Simulation summary

r²SCAN+rVV10 gives the (001) surface of GdScO3 [Pnma] a surface energy of 1.73 J/m2.
G0W0 from r²SCAN gives scheelite-type BaWO4 [I41/a] a calculated band gap by G0W0 of 7.34 eV.
r²SCAN+rVV10 predicts that Ag2CdGeTeSe3 [P1] has a density of 5.91 g/cm³, an energy above competing phases of 30 meV/atom and a cohesive energy of 3.09 eV/atom.
the study of a defect (r²SCAN+rVV10, against HSE06's band edges) gives fluorine at an interstitial site (F_i) in Cu2CdGeTe3Se [Cm] a defect's formation energy in mid-gap, under the growth that favours it of 0.99 eV and an interstitial's formation energy in mid-gap, from its element of -2.36 eV.
r²SCAN+rVV10 gives half-Heusler lanthanum platinum bismuthide a bulk modulus of 89 GPa.
hybrid DFT (HSE06) gives GePN3 [P21] a calculated least direct gap of 5.52 eV.
DFT (r2SCAN) predicts that ordered BeGeAs1.5P0.5(31-1) [C2] (remark: may be polar) has a surface energy of 1.07 J/m2.
r²SCAN+U+rVV10 gives Li4Mn3Cl10 [Cm] a density of 2.58 g/cm³ and an energy above competing phases of 3 meV/atom.